First-principles data

Q: What does WC give for In incorporated on the Zn sublattice in tetragonal ZnAl₂Te₄ in P-42m (1/4 substitution)?
A: The computed widest gap near the Fermi level is 1.049 eV and the computed gap between filled and empty levels is 0.000 eV.